Computed values

- C6H10Cl4N4Ni (P-1): HSE06+D3 calculated band-gap energy 3.73 eV